Calculated properties

Within r2SCAN, YbCdPb [P$\bar{6}$2m, No. 189] is found to have a phonon free energy F$_{ph}$(50 K) of 12 meV/atom, a phonon free energy F$_{ph}$(100 K) of 1 meV/atom, a phonon free energy F$_{ph}$(200 K) of -35 meV/atom, a phonon free energy F$_{ph}$(298 K) of -84 meV/atom, a phonon free energy F$_{ph}$(600 K) of -278 meV/atom and a phonon free energy F$_{ph}$(1000 K) of -595 meV/atom.
FeNbTe$_{3}$ [P2$_{1}$/m, No. 11] (300 K) was studied in r2SCAN+rVV10, where its third-order anharmonic force in classically sampled thermal configurations as a percent of the harmonic force equals 19, its four-phonon percentage of the total scattering rate of heat-carrying phonons equals 4 and its percent of lattice heat conduction due to interband phonon tunneling equals 2.